1. trigonal yttrium scandium copper germanide (YScCu2Ge2) (P3m1, trigonal): SevenNet-l3i5 (machine-learned potential) c44 47.02 GPa, ν_H 0.304, isotropic aggregate V_P 4.834 km s⁻¹, aggregate shear-wave velocity V_S 2.567 km s⁻¹, Debye temperature from elastic constants 326.8 K